DFT results

- methylated amorphous SiO₂ as a model for SiOCH, with 2.8 Si–CH₃ nm⁻² and 1.4 OH nm⁻², reaction Ru(dmbd)(CO)3 → Ru(dmbd)(CO)2* + CO (Ru(dmbd)(CO)3 = tricarbonyl(2,3-dimethylbutadiene)ruthenium) at a full inhibitor layer of (dimethylamino)trimethylsilane (bound by SiMe3(NMe2) + H* → SiC3H9* + C2H7N; 0.7 per nm²), at a gas pressure of 10 Pa, in a 1.45 nm² simulation cell: transition-state theory on optB88-vdW//r²SCAN+rVV10 (remark: not checked against measurements; a product has no bond to the surface, and might desorb; from a constrained structure, not a true saddle; one patch of a glass that a learned potential made; the slab may have a lower form; with estimated vibrations) log10 of net reaction events per site per second at 150 °C, disregarding competing reactions -14.8, log10 of net reaction events per site per second at 250 °C, disregarding competing reactions -12.3, log10 of net reaction events per site per second at 350 °C, disregarding competing reactions -10.5